First-principles data

ωB97M-V//ωB97X-D3(BJ) predicts that gaseous ZnEtF (name: ethylfluorozinc) (remark: not checked against measurements) has an adiabatic ionization energy of 9.80 eV.
ωB97M-V//ωB97X-D3(BJ) gives gaseous GaH2(CO) (name: carbonyldihydridogallium) (remark: not checked against measurements) an adiabatic ionization energy of 6.67 eV.
CCSD(T)//ωB97X-D3(BJ) predicts that gaseous WS2 (name: tungsten disulfide) (remark: not checked against measurements; a ground state's spin is unsure) has an adiabatic ionization energy of 7.92 eV, a vertical electron affinity of 2.17 eV and an adiabatic electron affinity of 2.49 eV.
ωB97M-V//ωB97X-D3(BJ) gives gaseous CF2Br (name: bromodifluoromethyl radical) an adiabatic ionization energy of 8.26 eV.
r2SCAN-D4//ωB97X-D3(BJ) predicts that gaseous Ge2H6 (name: digermane) (remark: not checked against measurements) has an adiabatic ionization energy of 9.20 eV.
ωB97M-V//ωB97X-D3(BJ) predicts that gaseous Sc(OMe) (name: methoxoscandium) (remark: not checked against measurements; unsure, as CCSD(T) disagrees) has an adiabatic ionization energy of 6.13 eV.
ωB97M-V//ωB97X-D3(BJ) gives gaseous Ti (name: titanium atom) (remark: not checked against measurements; a ground state's spin is unsure) an adiabatic ionization energy of 6.60 eV.
B2GP-PLYP-D3(BJ)//ωB97X-D3(BJ) gives gaseous GaH2(NEt2) (name: (diethylamido)dihydridogallium) (remark: not checked against measurements) an adiabatic ionization energy of 7.71 eV.
CCSD(T)//ωB97X-D3(BJ) gives gaseous Ni(CO) (name: carbonylnickel) (remark: a large triples correction) an adiabatic ionization energy of 7.80 eV.
r2SCAN-D4//ωB97X-D3(BJ) gives gaseous EtC≡CEt (name: 3-hexyne) an adiabatic ionization energy of 8.69 eV.
CCSD(T)//ωB97X-D3(BJ) predicts that gaseous SiBrI3 (name: bromotriiodosilane) (remark: not checked against measurements) has an adiabatic ionization energy (the cation is rearranged) of 9.25 eV, a vertical electron affinity of 0.63 eV, an adiabatic electron affinity of 1.66 eV and an anion vertical detachment energy of 2.60 eV.
PBE0-D3(BJ)//ωB97X-D3(BJ) predicts that gaseous GeHF2Cl (name: chlorodifluorogermane) (remark: not checked against measurements) has an adiabatic ionization energy of 11.96 eV, an adiabatic electron affinity of 1.06 eV and an anion vertical detachment energy of 3.18 eV.